- TaSnS$_{4}$ in P3m1: SevenNet-l3i5 (machine-learned potential) (remark: doubtful: it includes the strain energy of another functional's geometry) formation energy per atom -0.65 eV/atom
- GaAlS3 in C2/m: SevenNet-0 (machine-learned potential) formation energy per atom -0.84 eV/atom
- bismuth(III) arsenate (BiAsO$_{4}$) in P$\bar{4}$m2: DFT (PBE) formation energy per atom -0.72 eV/atom [expt.: BiAsO4 (phase not stated): formation enthalpy = -795.21 kJ/mol (298.15 K)]
- ScNbPS2 in R3m: PBE+D3(BJ) formation energy per atom -1.29 eV/atom
- IrMg$_{3}$ in P6$_{3}$/mmc: LAK (remark: doubtful: it includes the strain energy of another functional's geometry) formation energy per atom -0.38 eV/atom
- M'-LuTaO4 in P2/c: DFT (PBE) (remark: doubtful: it includes the strain energy of another functional's geometry) formation energy per atom -3.18 eV/atom
- GaB$_{2}$N$_{2}$P in P3m1: r2SCAN meta-GGA formation energy per atom -0.38 eV/atom
- cubic PbHfO3 in Pm-3m, started as Pm-3m: DFT (PBE) formation energy per atom -2.53 eV/atom
- InSc$_{2}$N$_{3}$ in Immm: SevenNet-0+D3(BJ) (machine-learned potential) formation energy per atom -1.39 eV/atom
- Cu2SSe in P3m1: PET-MAD-S 1.6 (machine-learned potential) formation energy per atom -0.24 eV/atom
- ZnMg$_{3}$Ge$_{2}$Si$_{2}$N$_{8}$ in P1: PET-OMat-S (machine-learned potential) formation energy per atom -0.83 eV/atom
- Mo$_{2}$WN$_{3}$ in P$\bar{3}$m1: DFT-LDA formation energy per atom -0.99 eV/atom
- PtZrSi in F$\bar{4}$3m: PET-OMat-S+D3(BJ) (machine-learned potential) formation energy per atom -1.02 eV/atom
- Pb4HgS5 in I-4m2: MACE-MPA-0 (machine-learned potential) formation energy per atom -0.30 eV/atom
- CaMgS2 in Imma: DFT (PBEsol) formation energy per atom -1.82 eV/atom
- GeSb2S4 in I-4m2: SevenNet-0 (machine-learned potential) formation energy per atom -0.14 eV/atom